Relaxed structures from a DFT study of these cases:
- an N vacancy with added O near the interface of Si3N4 on the polar faces of Al0.25Ga0.75N
- an N vacancy near the interface of Si3N4 on the polar faces of Al0.25Ga0.75N

They can include metastable forms and reference structures, such as a clean host or a free molecule. Learned potentials proposed many of the starting structures, and made any amorphous part.

A periodic cell (Al20Ga55H21N145OSi50, net moment 1 μB), relaxed in r2SCAN:
292
Lattice="11.4786 0 0 -0.4415 11.4701 0 -0.3003 -0.2072 23.7841" pbc="T T T"
H 7.271 10.314 0.016
N 10.198 1.199 0.465
N 0.044 6.634 0.532
N 9.172 4.41 0.675
N 6.987 1.982 0.773
N 3.83 2.716 0.831
N 0.748 3.523 0.833
N 6.089 5.028 0.765
N 2.125 8.899 0.833
N 10.562 9.681 0.814
N 4.303 11.08 0.772
N 1.636 0.417 0.937
N 3.102 5.806 0.94
N 8.302 7.372 0.914
N 5.243 8.043 0.906
N 7.467 10.423 1
Ga 8.739 2.498 1.238
Al 0.403 1.679 1.347
Ga 10.14 7.857 1.327
Al 9.249 10.969 1.306
Ga 6.536 0.28 1.419
Ga 3.358 0.895 1.433
Ga 5.687 3.189 1.395
Ga 10.949 4.874 1.396
Ga 7.836 5.573 1.443
Al 4.763 6.27 1.447
Ga 1.791 7.05 1.368
Al 0.839 10.189 1.405
Ga 2.577 4.099 1.452
Ga 6.986 8.633 1.541
Ga 3.901 9.331 1.49
N 8.788 2.517 3.247
N 9.227 10.939 3.225
N 0.358 1.755 3.263
N 10.964 4.846 3.309
N 10.102 7.842 3.289
N 0.861 10.076 3.317
N 6.526 0.208 3.367
N 3.49 0.956 3.379
N 5.661 3.323 3.353
N 2.575 4.057 3.4
N 7.823 5.549 3.368
N 4.824 6.33 3.37
N 1.736 7.113 3.367
N 3.897 9.321 3.416
N 6.947 8.614 3.45
Ga 1.683 0.446 3.912
Ga 10.096 1.244 3.933
Ga 6.997 2.015 3.927
Ga 9.202 4.286 3.947
Al 3.04 5.829 3.919
Ga 10.546 9.65 3.924
Ga 3.901 2.754 3.982
Ga 0.803 3.518 3.96
Al 6.087 5.057 3.97
Ga -0.033 6.609 3.985
Ga 8.332 7.344 3.974
Al 5.214 8.08 4.01
Al 2.137 8.857 3.989
Ga 7.456 10.437 3.964
Ga 4.343 11.145 4.028
N 2.999 5.844 5.848
N 1.695 0.461 5.887
N 10.098 1.229 5.888
N 6.987 1.958 5.902
N 3.895 2.751 5.927
N 0.775 3.544 5.919
N 9.252 4.301 5.904
N 6.107 5.043 5.861
N -0.029 6.558 5.942
N 8.333 7.36 5.92
N 5.191 8.132 5.894
N 2.166 8.852 5.894
N 10.537 9.65 5.881
N 7.421 10.456 5.922
N 4.369 11.13 5.983
Al 6.546 0.215 6.526
Ga 8.762 2.497 6.507
Ga 5.668 3.257 6.529
Ga 2.569 4.051 6.517
Al 10.984 4.801 6.517
Ga 7.873 5.553 6.49
Ga 4.772 6.321 6.511
Al 1.722 7.097 6.485
Ga 10.117 7.872 6.524
Ga 6.974 8.648 6.497
Al 3.891 9.369 6.519
Ga 0.834 10.148 6.543
Ga 9.213 10.919 6.534
Ga 3.453 0.965 6.558
Ga 0.386 1.737 6.552
N 6.537 0.217 8.435
N 10.994 4.79 8.419
N 1.726 7.098 8.38
N 3.923 9.331 8.414
N 3.425 1.003 8.527
N 0.421 1.699 8.529
N 8.758 2.504 8.455
N 5.63 3.287 8.493
N 2.613 4.008 8.483
N 7.826 5.558 8.451
N 4.826 6.319 8.477
N 10.099 7.905 8.49
N 6.948 8.625 8.467
N 0.85 10.195 8.521
N 9.214 10.918 8.49
Ga 8.313 7.359 8.946
Ga 9.206 4.306 9.021
Al 6.098 5.034 9.043
Ga -0.034 6.597 9.017
Al 5.215 8.091 9.024
Ga 10.092 1.238 9.108
Ga 6.981 2 9.087
Al 3.898 2.757 9.099
Ga 0.845 3.513 9.128
Ga 3.018 5.814 9.083
Ga 2.152 8.861 9.109
Ga 7.435 10.421 9.077
Ga 4.31 11.137 9.062
Al 1.722 0.457 9.167
Ga 10.563 9.701 9.182
N 6.123 5.011 10.94
N -0.019 6.639 10.947
O 8.335 7.375 10.923
N 5.215 8.086 10.916
N 3.904 2.769 11.002
N 9.194 4.325 10.952
N 2.962 5.841 11.036
N 7.444 10.409 11.046
N 4.266 11.05 11.008
N 1.697 0.463 11.099
N 10.072 1.3 11.056
N 7.043 1.984 11.065
N 0.82 3.496 11.133
N 2.183 8.805 11.082
N 10.564 9.764 11.205
Ga 10.975 4.861 11.53
Ga 6.466 0.174 11.591
Al 8.79 2.575 11.58
Ga 5.666 3.224 11.634
Ga 7.835 5.551 11.604
Ga 4.771 6.272 11.559
Ga 10.184 7.934 11.618
Ga 6.933 8.65 11.581
Al 3.922 9.273 11.607
Ga 3.485 0.975 11.71
Al 0.355 1.709 11.657
Al 1.678 7.072 11.676
Ga 2.602 4.057 11.784
Ga 9.143 11.034 11.781
Ga 0.959 10.132 11.877
H 0.233 1.531 13.236
H 3.774 1.144 13.297
N 6.095 0.003 13.421
N 8.94 2.95 13.387
N 6.981 8.257 13.427
N 10.799 5.2 13.455
N 8.087 5.774 13.482
N 5.007 6.104 13.452
N 1.392 7.157 13.547
N 9.989 7.808 13.483
N 4.062 8.69 13.555
N 5.568 3.147 13.721
N 2.945 4.278 13.658
N 9.013 0.013 13.828
N 1.588 9.835 13.824
H 6.54 3.388 13.948
H -0.012 4.532 13.878
Si 9.158 4.564 13.937
Si 8.397 7.417 14.006
Si 5.482 7.61 14.044
H 4.266 9.624 13.952
Si -0.208 6.835 14.121
Si 4.549 4.651 14.212
H 0.438 2.652 14.294
Si 2.385 8.346 14.322
Si 5.572 1.339 14.436
H 9.315 10.986 14.374
Si 6.95 11.203 14.499
Si 8.825 1.731 14.577
N 0.546 3.391 15.005
N 7.238 1.401 15.144
Si 2.168 3.898 15.122
Si 0.896 10.606 15.113
N 1.518 0.809 15.375
N 10.669 10.647 15.531
N 9.199 4.328 15.603
N 3.368 2.737 15.705
N 8.464 7.862 15.706
N 4.645 0.455 15.769
N 10.086 1.841 15.775
N 5.691 7.657 15.751
N 6.581 10.178 15.786
N 4.706 4.836 15.941
N -0.386 6.796 15.867
Si 10.613 3.459 16.032
N 2.807 8.043 16.007
Si -0.108 0.809 16.136
Si 3.015 1.177 16.145
H 9.041 5.119 16.214
N 1.946 5.255 16.245
Si 7.034 8.594 16.297
Si 4.371 7.927 16.749
Si 4.536 3.345 16.837
Si 9.803 7.589 16.751
N 1.284 10.024 16.753
Si 5.261 10.864 16.78
H 6.418 2.064 16.919
Si 0.498 5.753 17.008
Si 3.441 5.395 17.052
Si -0.368 10.201 17.154
N 4.243 9.572 17.387
N 11.07 4.214 17.469
Si 2.506 9.164 17.456
N 5.693 2.365 17.578
H 6.81 6.046 17.688
N 2.587 1.355 17.79
N 10.295 8.919 17.792
N -0.15 0.318 17.86
N 9.395 6.436 17.938
N 6.849 0.121 18.028
N 4.056 6.701 17.95
N 7.084 8.768 18.007
N 3.489 4.005 18.05
H 2.032 0.619 18.199
N 0.603 6.75 18.439
H 8.739 2.142 18.508
Si 7.925 5.993 18.648
Si 7.369 10.363 18.735
Si 2.667 2.735 18.793
Si 10.059 3.888 18.91
Si 5.912 1.279 19.009
N 9.64 2.208 18.976
N 8.352 4.429 19.194
Si 10.565 6.514 19.225
N 2.106 8.849 19.189
Si 10.358 0.687 19.277
N 8.975 10.673 19.359
Si 10.106 9.298 19.498
Si 6.499 8.126 19.574
Si 4.273 6.278 19.676
N 4.974 -0.061 19.806
N 1.292 3.03 19.819
Si 1.603 7.269 19.795
N 10.927 4.98 19.931
N 3.808 2.306 19.978
N 5.422 4.905 20.014
N 2.563 5.86 20.125
N 7.496 6.863 20.1
N 4.891 7.925 20.124
N 6.398 2.479 20.228
N 9.897 7.772 20.169
N 6.636 9.756 20.172
Si 7.108 4.047 20.294
N 2.138 0.321 20.361
N -0.031 9.89 20.45
Si 1.715 10.065 20.434
Si 1.122 4.654 20.47
Si 3.771 0.744 20.65
Si 4.892 3.373 20.611
Si 4.778 9.739 20.657
Si 1.123 1.598 20.906
N 10.985 0.937 20.991
H -0.39 10.706 20.964
Si 8.693 7.375 21.324
N 0.704 7.37 21.41
H 0.164 8.234 21.371
N 3.135 9.879 21.527
Si 7.258 10.098 21.771
N 8.363 0.286 22.009
N 7.345 4.325 22.031
N 0.773 4.831 22.181
N 9.545 6.032 22.212
N 8.204 8.75 22.171
H 7.56 0.832 22.346
N 4.069 0.944 22.328
N 4.505 3.65 22.266
N 5.527 10.151 22.258
Si 9.806 1.256 22.374
N 1.665 2.298 22.391
N 10.106 3.038 22.372
H 5.467 6.141 22.39
Si -0.163 6.245 22.5
Si 8.956 4.406 22.686
Si 5.762 4.753 22.797
Si 4.046 10.83 22.81
Si 3.42 2.415 22.896
Si 0.367 3.351 22.895
H 1.9 8.673 23.595
H 10.211 9.452 23.573
H 7.943 7.323 23.687
H 4.974 7.893 23.669

A periodic cell (Al20Ga55H21N145OSi50, charge +1), relaxed in r2SCAN:
292
Lattice="11.4786 0 0 -0.4415 11.4701 0 -0.3003 -0.2072 23.7841" pbc="T T T"
H 7.274 10.319 0.025
N 10.196 1.205 0.479
N 0.042 6.636 0.545
N 9.174 4.413 0.686
N 6.99 1.986 0.791
N 3.832 2.72 0.838
N 0.749 3.527 0.842
N 6.09 5.032 0.773
N 2.125 8.903 0.843
N 10.561 9.685 0.824
N 4.304 11.084 0.78
N 8.303 7.375 0.925
N 5.244 8.047 0.916
N 1.635 0.421 0.952
N 3.101 5.81 0.958
N 7.468 10.426 1.01
Ga 8.743 2.502 1.241
Ga 10.14 7.861 1.332
Al 9.249 10.973 1.313
Ga 6.536 0.282 1.423
Ga 3.36 0.898 1.436
Al 0.403 1.684 1.354
Ga 5.687 3.194 1.398
Ga 10.951 4.878 1.401
Ga 7.835 5.576 1.448
Ga 1.79 7.054 1.374
Al 0.839 10.192 1.412
Ga 2.578 4.1 1.457
Al 4.765 6.274 1.452
Ga 6.987 8.636 1.546
Ga 3.902 9.335 1.496
N 9.227 10.941 3.237
N 0.356 1.76 3.273
N 8.79 2.52 3.256
N 10.964 4.851 3.317
N 10.101 7.846 3.299
N 0.859 10.08 3.327
N 6.527 0.21 3.375
N 3.491 0.958 3.386
N 5.661 3.326 3.361
N 2.575 4.059 3.408
N 7.825 5.552 3.376
N 4.825 6.334 3.379
N 1.734 7.117 3.377
N 3.897 9.324 3.425
N 6.949 8.617 3.459
Ga 1.683 0.45 3.912
Ga 10.097 1.247 3.938
Ga 6.997 2.018 3.926
Al 3.041 5.833 3.918
Ga 10.546 9.653 3.928
Ga 3.902 2.757 3.984
Ga 0.804 3.522 3.963
Ga 9.202 4.29 3.95
Al 6.087 5.06 3.975
Ga -0.033 6.614 3.991
Ga 8.332 7.347 3.978
Al 5.215 8.083 4.014
Al 2.136 8.861 3.994
Ga 7.455 10.439 3.967
Ga 4.343 11.148 4.031
N 1.693 0.465 5.892
N 10.097 1.232 5.896
N 6.987 1.961 5.905
N 3.894 2.754 5.932
N 0.774 3.548 5.923
N 9.251 4.305 5.909
N 6.107 5.047 5.867
N 2.998 5.848 5.851
N 8.335 7.364 5.929
N 5.192 8.134 5.902
N 2.164 8.857 5.901
N 10.535 9.654 5.889
N 7.421 10.459 5.928
N -0.033 6.564 5.952
N 4.369 11.134 5.988
Al 6.545 0.219 6.527
Ga 8.76 2.501 6.508
Ga 5.667 3.259 6.529
Ga 2.569 4.054 6.517
Al 10.983 4.804 6.52
Ga 7.872 5.556 6.492
Ga 4.77 6.322 6.513
Al 1.722 7.1 6.488
Ga 10.117 7.879 6.529
Ga 6.973 8.651 6.498
Al 3.891 9.372 6.521
Ga 0.833 10.151 6.543
Ga 9.212 10.923 6.537
Ga 3.452 0.968 6.558
Ga 0.386 1.742 6.553
N 6.538 0.218 8.438
N 10.992 4.794 8.422
N 1.724 7.1 8.383
N 3.922 9.333 8.415
N 3.423 1.004 8.527
N 0.418 1.703 8.53
N 8.757 2.507 8.457
N 5.632 3.288 8.493
N 2.611 4.009 8.484
N 7.828 5.563 8.453
N 4.825 6.319 8.479
N 10.098 7.913 8.501
N 6.949 8.627 8.472
N 0.845 10.194 8.523
N 9.212 10.921 8.494
Ga 8.312 7.362 8.944
Ga 9.206 4.309 9.022
Al 6.098 5.034 9.043
Ga -0.033 6.6 9.018
Al 5.213 8.091 9.023
Ga 10.091 1.242 9.106
Ga 6.98 2.003 9.088
Al 3.897 2.759 9.099
Ga 0.845 3.516 9.129
Ga 3.018 5.814 9.085
Ga 2.152 8.862 9.108
Ga 7.432 10.423 9.077
Ga 4.308 11.139 9.062
Al 1.72 0.458 9.165
Ga 10.561 9.71 9.184
N 6.125 5.011 10.941
N -0.025 6.645 10.947
O 8.337 7.383 10.921
N 5.214 8.085 10.914
N 3.902 2.769 11.002
N 9.192 4.33 10.951
N 2.96 5.842 11.035
N 7.444 10.406 11.046
N 4.266 11.05 11.006
N 1.688 0.456 11.093
N 10.069 1.3 11.053
N 7.042 1.985 11.063
N 0.816 3.498 11.133
N 2.177 8.807 11.079
N 10.551 9.765 11.207
Ga 10.974 4.863 11.535
Ga 6.462 0.177 11.593
Al 8.789 2.579 11.578
Ga 5.663 3.221 11.638
Ga 7.834 5.55 11.61
Ga 4.769 6.271 11.563
Ga 10.186 7.932 11.628
Ga 6.925 8.65 11.585
Al 3.921 9.274 11.608
Ga 3.477 0.972 11.713
Al 0.353 1.709 11.657
Al 1.676 7.073 11.678
Ga 2.602 4.057 11.789
Ga 9.132 11.043 11.779
Ga 0.961 10.131 11.879
H 0.225 1.5 13.231
H 3.718 1.124 13.288
N 6.1 0.01 13.422
N 8.947 2.952 13.381
N 6.982 8.259 13.425
N 10.801 5.204 13.455
N 8.091 5.776 13.48
N 5.011 6.104 13.452
N 1.391 7.16 13.544
N 9.988 7.813 13.485
N 4.06 8.694 13.55
N 5.575 3.143 13.724
N 2.949 4.281 13.658
N 9.028 0 13.803
N 1.574 9.837 13.813
H 6.546 3.392 13.946
H -0.01 4.535 13.881
Si 9.162 4.566 13.938
Si 8.397 7.419 14.011
Si 5.481 7.612 14.046
H 4.266 9.626 13.951
Si -0.207 6.838 14.126
Si 4.551 4.653 14.218
H 0.445 2.649 14.302
Si 2.382 8.349 14.32
H 9.329 10.981 14.364
Si 5.603 1.344 14.454
Si 6.962 11.195 14.492
Si 8.843 1.731 14.569
N 0.548 3.396 15.002
N 7.264 1.394 15.142
Si 2.171 3.902 15.125
Si 0.895 10.611 15.111
N 1.524 0.812 15.376
N 10.668 10.653 15.53
N 9.201 4.328 15.603
N 3.372 2.743 15.706
N 5.691 7.662 15.75
N 8.463 7.86 15.707
N 4.659 0.467 15.768
N 10.096 1.842 15.768
N 6.591 10.18 15.784
N 4.708 4.841 15.945
N -0.387 6.798 15.868
Si 10.616 3.462 16.034
N 2.808 8.049 16.001
Si -0.101 0.812 16.142
Si 3.022 1.183 16.146
H 9.037 5.115 16.217
N 1.948 5.26 16.245
Si 7.036 8.595 16.303
Si 4.37 7.932 16.749
N 1.282 10.021 16.746
Si 4.538 3.35 16.844
Si 9.803 7.589 16.756
Si 5.269 10.868 16.783
H 6.43 2.078 16.935
Si 0.499 5.756 17.012
Si 3.44 5.399 17.056
Si -0.369 10.201 17.154
N 4.244 9.579 17.381
N 11.072 4.216 17.471
Si 2.507 9.169 17.457
N 5.696 2.372 17.584
H 6.81 6.047 17.695
N 2.593 1.358 17.791
N 10.293 8.921 17.793
N -0.147 0.319 17.862
N 9.396 6.436 17.942
N 6.85 0.125 18.032
N 4.055 6.707 17.951
N 7.083 8.771 18.011
N 3.489 4.009 18.054
H 2.04 0.619 18.2
N 0.604 6.754 18.442
H 8.739 2.144 18.521
Si 7.925 5.994 18.654
Si 7.37 10.366 18.741
Si 2.669 2.737 18.798
Si 10.061 3.889 18.916
Si 5.912 1.282 19.016
N 9.645 2.209 18.979
N 8.355 4.431 19.201
Si 10.566 6.516 19.229
N 2.106 8.854 19.19
Si 10.361 0.688 19.281
N 8.977 10.676 19.362
Si 10.107 9.3 19.501
Si 6.5 8.128 19.579
Si 4.273 6.282 19.68
N 4.977 -0.059 19.813
N 1.295 3.032 19.827
Si 1.604 7.273 19.798
N 10.93 4.983 19.936
N 3.812 2.307 19.981
N 5.423 4.908 20.02
N 2.563 5.865 20.129
N 7.498 6.865 20.105
N 4.891 7.928 20.127
N 6.4 2.481 20.236
N 9.898 7.774 20.173
N 6.639 9.758 20.177
Si 7.11 4.049 20.301
N 2.14 0.325 20.366
Si 1.716 10.069 20.438
Si 1.125 4.658 20.475
N -0.029 9.893 20.452
Si 4.893 3.376 20.617
Si 3.773 0.746 20.655
Si 4.78 9.741 20.662
Si 1.125 1.601 20.913
N 10.985 0.94 21.001
H -0.39 10.706 20.97
Si 8.694 7.378 21.329
N 0.704 7.374 21.418
H 0.162 8.238 21.377
N 3.136 9.882 21.533
Si 7.26 10.098 21.778
N 8.365 0.288 22.017
N 7.347 4.328 22.04
N 0.775 4.834 22.189
N 9.547 6.035 22.221
N 8.207 8.751 22.182
H 7.559 0.835 22.342
N 4.07 0.947 22.335
N 4.506 3.654 22.273
N 5.529 10.151 22.266
Si 9.804 1.262 22.376
N 1.665 2.3 22.4
N 10.106 3.041 22.383
H 5.47 6.149 22.4
Si -0.162 6.247 22.505
Si 8.957 4.41 22.693
Si 5.763 4.758 22.801
Si 4.048 10.832 22.814
Si 3.421 2.418 22.901
Si 0.369 3.355 22.901
H 1.901 8.676 23.605
H 10.208 9.453 23.583
H 7.945 7.327 23.698
H 4.976 7.899 23.679

A periodic cell (Al20Ga55H21N145OSi50, charge +1), relaxed in HSE06:
292
Lattice="11.4786 0 0 -0.4415 11.4701 0 -0.3003 -0.2072 23.7841" pbc="T T T"
H 7.301 10.311 0.024
N 10.198 1.203 0.475
N 0.039 6.634 0.535
N 9.174 4.411 0.68
N 6.992 1.982 0.808
N 3.832 2.717 0.832
N 0.751 3.525 0.836
N 6.09 5.029 0.767
N 2.124 8.902 0.85
N 10.563 9.683 0.833
N 4.306 11.077 0.77
N 8.306 7.374 0.925
N 5.246 8.043 0.922
N 1.637 0.418 0.965
N 3.1 5.809 0.976
N 7.472 10.421 1.012
Ga 8.745 2.5 1.24
Ga 10.141 7.859 1.334
Al 9.252 10.972 1.32
Ga 6.538 0.274 1.42
Ga 3.365 0.895 1.432
Al 0.405 1.681 1.354
Ga 5.687 3.194 1.396
Ga 10.952 4.875 1.393
Ga 7.834 5.574 1.443
Ga 1.786 7.053 1.374
Al 0.839 10.191 1.425
Ga 2.578 4.094 1.456
Al 4.766 6.27 1.456
Ga 6.989 8.632 1.55
Ga 3.902 9.331 1.496
N 9.227 10.938 3.242
N 0.357 1.759 3.274
N 8.793 2.518 3.256
N 10.963 4.849 3.311
N 10.101 7.842 3.301
N 0.86 10.077 3.335
N 6.528 0.205 3.374
N 3.495 0.956 3.383
N 5.662 3.324 3.36
N 2.575 4.054 3.406
N 7.827 5.549 3.373
N 4.828 6.331 3.381
N 1.73 7.115 3.376
N 3.898 9.322 3.425
N 6.95 8.614 3.462
Ga 1.687 0.45 3.907
Ga 10.098 1.245 3.937
Ga 6.998 2.014 3.92
Ga 9.203 4.287 3.947
Al 3.041 5.83 3.911
Ga 10.546 9.648 3.93
Ga 3.903 2.755 3.983
Ga 0.803 3.522 3.96
Al 6.089 5.056 3.974
Ga -0.034 6.609 3.991
Ga 8.331 7.342 3.979
Al 5.216 8.08 4.015
Al 2.139 8.855 3.995
Ga 7.454 10.437 3.967
Ga 4.345 11.145 4.031
N 2.998 5.843 5.847
N 1.694 0.462 5.889
N 10.097 1.228 5.895
N 6.988 1.958 5.901
N 3.895 2.751 5.93
N 0.774 3.545 5.92
N 9.25 4.301 5.907
N 6.109 5.043 5.867
N 8.335 7.36 5.931
N 5.194 8.13 5.902
N 2.164 8.853 5.901
N 10.535 9.649 5.89
N 7.422 10.454 5.928
N -0.034 6.561 5.95
N 4.369 11.13 5.987
Al 6.546 0.215 6.525
Ga 0.386 1.738 6.548
Ga 8.761 2.496 6.505
Ga 5.667 3.255 6.525
Ga 2.569 4.051 6.512
Al 10.984 4.8 6.518
Ga 7.872 5.553 6.49
Ga 4.77 6.319 6.507
Al 1.724 7.094 6.484
Ga 10.117 7.875 6.53
Ga 6.972 8.648 6.497
Al 3.893 9.368 6.518
Ga 0.834 10.149 6.539
Ga 9.212 10.92 6.536
Ga 3.452 0.965 6.556
N 6.538 0.215 8.437
N 10.992 4.789 8.421
N 1.724 7.095 8.38
N 3.922 9.328 8.413
N 3.424 1 8.524
N 0.417 1.699 8.525
N 8.757 2.503 8.454
N 5.632 3.284 8.489
N 2.611 4.007 8.479
N 7.828 5.558 8.452
N 4.824 6.314 8.474
N 10.096 7.909 8.501
N 6.949 8.623 8.471
N 0.844 10.189 8.518
N 9.211 10.916 8.493
Ga 8.31 7.357 8.943
Ga 9.205 4.303 9.018
Al 6.096 5.03 9.041
Ga -0.033 6.596 9.014
Al 5.213 8.086 9.019
Ga 10.09 1.237 9.101
Ga 6.98 2 9.084
Al 3.896 2.756 9.095
Ga 0.847 3.511 9.123
Ga 3.018 5.811 9.081
Ga 2.152 8.858 9.101
Ga 7.431 10.42 9.076
Ga 4.309 11.134 9.058
Al 1.719 0.454 9.159
Ga 10.561 9.707 9.181
N 9.192 4.326 10.947
N 6.124 5.006 10.939
N -0.027 6.64 10.943
O 8.335 7.377 10.918
N 5.214 8.078 10.912
N 10.068 1.295 11.047
N 3.901 2.766 10.998
N 2.959 5.839 11.032
N 7.442 10.401 11.046
N 4.269 11.043 11.001
N 1.687 0.45 11.085
N 7.04 1.981 11.058
N 0.817 3.496 11.123
N 2.175 8.803 11.072
N 10.549 9.759 11.206
Ga 10.974 4.857 11.53
Ga 6.462 0.173 11.592
Al 0.355 1.707 11.644
Al 8.788 2.574 11.572
Ga 5.661 3.216 11.633
Ga 7.834 5.544 11.605
Ga 4.768 6.265 11.561
Ga 10.185 7.926 11.626
Ga 6.924 8.644 11.583
Al 3.918 9.266 11.598
Ga 3.476 0.965 11.701
Al 1.674 7.07 11.674
Ga 2.602 4.053 11.784
Ga 9.132 11.04 11.774
Ga 0.959 10.127 11.872
H 0.233 1.498 13.22
H 3.708 1.116 13.282
N 6.103 0.022 13.423
N 8.947 2.948 13.374
N 5.013 6.091 13.45
N 6.978 8.245 13.421
N 10.804 5.196 13.451
N 8.094 5.767 13.474
N 1.383 7.161 13.539
N 9.982 7.801 13.481
N 4.056 8.682 13.544
N 5.57 3.135 13.726
N 2.944 4.28 13.656
N 9.027 0.004 13.804
N 1.572 9.834 13.809
H 6.539 3.388 13.947
H -0.012 4.53 13.881
Si 9.167 4.56 13.929
H 4.265 9.612 13.942
Si 8.392 7.406 14.009
Si 5.478 7.601 14.04
Si -0.213 6.831 14.121
Si 4.543 4.644 14.219
H 0.452 2.645 14.31
Si 2.379 8.348 14.314
H 9.326 10.989 14.365
Si 5.609 1.35 14.457
Si 6.961 11.203 14.493
Si 8.847 1.733 14.566
N 0.552 3.393 15.004
N 7.267 1.396 15.144
Si 2.172 3.907 15.127
Si 0.899 10.608 15.109
N 1.529 0.809 15.375
N 10.674 10.655 15.524
N 9.204 4.32 15.591
N 3.372 2.747 15.701
N 5.688 7.66 15.743
N 8.458 7.854 15.704
N 4.662 0.477 15.765
N 10.104 1.841 15.761
N 6.589 10.181 15.78
N 4.697 4.84 15.944
N -0.395 6.791 15.861
Si 10.619 3.461 16.028
N 2.807 8.049 15.996
Si -0.094 0.811 16.137
Si 3.025 1.187 16.142
H 9.036 5.103 16.208
N 1.94 5.259 16.248
Si 7.032 8.594 16.294
Si 4.37 7.933 16.742
N 1.28 10.019 16.74
Si 4.53 3.35 16.844
Si 9.8 7.585 16.75
Si 5.269 10.871 16.777
H 6.416 2.066 16.931
Si 0.487 5.753 17.008
Si 3.433 5.4 17.055
Si -0.369 10.201 17.147
Si 2.506 9.165 17.446
N 4.239 9.579 17.367
N 11.065 4.22 17.466
N 5.684 2.365 17.579
H 6.809 6.053 17.696
N 2.589 1.365 17.784
N 10.291 8.919 17.782
N -0.146 0.316 17.855
N 9.398 6.432 17.939
N 4.05 6.71 17.946
N 6.837 0.126 18.028
N 7.078 8.774 18.003
N 3.489 4.012 18.056
H 2.035 0.627 18.191
N 0.598 6.755 18.434
H 8.729 2.152 18.56
Si 7.927 5.996 18.652
Si 7.363 10.368 18.731
Si 2.673 2.736 18.798
Si 10.06 3.895 18.909
Si 5.896 1.287 19.012
N 9.654 2.215 18.972
N 8.356 4.434 19.202
Si 10.566 6.519 19.227
N 2.107 8.851 19.179
Si 10.364 0.689 19.275
N 8.974 10.679 19.347
Si 10.103 9.303 19.485
Si 6.498 8.129 19.57
Si 4.271 6.285 19.671
N 4.978 -0.062 19.809
N 1.303 3.036 19.827
Si 1.599 7.271 19.785
N 10.934 4.985 19.93
N 3.823 2.295 19.972
N 5.42 4.911 20.026
N 2.56 5.867 20.12
N 7.495 6.865 20.1
N 4.891 7.931 20.115
N 6.399 2.49 20.224
N 9.891 7.78 20.166
N 6.638 9.758 20.169
Si 7.104 4.061 20.297
N 2.137 0.325 20.355
N -0.028 9.895 20.429
Si 1.716 10.069 20.42
Si 1.127 4.664 20.469
Si 4.895 3.372 20.613
Si 3.77 0.735 20.654
Si 4.781 9.745 20.651
Si 1.127 1.604 20.907
H -0.386 10.705 20.948
N 10.988 0.938 20.997
Si 8.689 7.378 21.32
H 0.145 8.225 21.345
N 0.691 7.366 21.395
N 3.138 9.894 21.515
Si 7.259 10.094 21.768
N 8.373 0.277 22.019
N 7.345 4.328 22.035
N 0.772 4.832 22.183
N 9.543 6.032 22.212
N 8.196 8.744 22.177
H 7.566 0.83 22.324
N 4.065 0.943 22.331
N 4.506 3.646 22.268
N 5.529 10.151 22.253
Si 9.81 1.256 22.376
N 1.665 2.299 22.396
N 10.106 3.036 22.384
H 5.458 6.142 22.396
Si -0.17 6.242 22.491
Si 8.956 4.408 22.689
Si 5.76 4.753 22.794
Si 4.05 10.83 22.803
Si 3.42 2.414 22.895
Si 0.366 3.352 22.895
H 1.892 8.685 23.614
H 10.215 9.458 23.595
H 7.952 7.331 23.7
H 4.978 7.887 23.686
